{"compound": "LaPd₂In₂", "space_group": "No. 11", "method": "DFT (r2SCAN)", "net spin moment [μB/atom]": 0.0}
{"compound": "Sc₂Hf₃Ge₄", "space_group": "No. 14", "method": "DFT (r2SCAN)", "net spin moment [μB/atom]": 0.0}
{"compound": "Ba₂YbSbO₆", "space_group": "No. 225", "method": "DFT (r2SCAN)", "remark": "the magnetic order is undecided", "net spin moment [μB/atom]": 0.0}
{"compound": "Ba₂ZnTeO₆", "space_group": "No. 225", "method": "r2SCAN0", "net spin moment [μB/atom]": 0.0}
{"compound": "CaBi₂", "space_group": "No. 63", "method": "r2SCAN+rVV10", "net spin moment [μB/atom]": 0.0}
{"compound": "Mg₃SeS₂", "space_group": "No. 164", "method": "r2SCAN+rVV10", "net spin moment [μB/atom]": 0.0}
{"compound": "Sr₁₂Al₁₄O₃₃", "space_group": "No. 82", "method": "hybrid DFT (HSE06)", "net spin moment [μB/atom]": 0.0}
{"compound": "O3-NaTiO₂", "method": "DFT (r2SCAN)", "remark": "the magnetic order is undecided", "net spin moment [μB/atom]": 0.0}
{"compound": "GeV₃O₉", "space_group": "No. 9", "method": "r2SCAN+U", "remark": "the magnetic order is undecided", "net spin moment [μB/atom]": 0.1}
{"compound": "SiSe", "space_group": "No. 53", "method": "r2SCAN+rVV10", "net spin moment [μB/atom]": 0.0}
{"compound": "ZnBe₂Se₃", "space_group": "No. 9", "method": "DFT (r2SCAN)", "net spin moment [μB/atom]": 0.0}
{"compound": "CaAg₂Zn₃", "space_group": "No. 191", "method": "DFT (r2SCAN)", "net spin moment [μB/atom]": 0.0}
{"compound": "HfNi₅", "space_group": "No. 216", "method": "OFR2", "net spin moment [μB/atom]": 0.0}
{"compound": "Y₂Cu₂Si₃", "space_group": "No. 63", "method": "DFT (r2SCAN)", "net spin moment [μB/atom]": 0.0}
{"compound": "Y2BC2", "space_group": "I4/mmm", "method": "DFT-PBEsol", "net spin moment [μB/atom]": 0.0}
{"compound": "K6SrCl8", "space_group": "Fm-3m", "method": "hybrid DFT (HSE06)", "net spin moment [μB/atom]": 0.0}